Calculated properties

compound, symmetry, system, theory, remark, isotropic ²⁷Al hyperfine coupling a [MHz], axial ²⁷Al hyperfine coupling b (A∥ = a + 2b) [MHz]
alpha-Al2O3, R-3c, "vacancy of Al next to interstitial H, charge -1, spin 1/2, about C1 symmetry, nucleus: Al with 6 O at 1.75 to 2.08 Å, 1.94 Å from the atom with the most spin", PBEsol on HSE06 geometries, the isotropic part lacks core polarization, -13.3, 0.77
wurtzite AlN, P63mc, "O on N's site next to a vacancy of Al, charge 0, spin 1, about Cs symmetry, nucleus: Al with 4 N at 1.82 to 1.92 Å, 3.14 Å from the atom with the most spin, mean of 2 alike", HSE06, the isotropic part lacks core polarization, -4.65, -0.24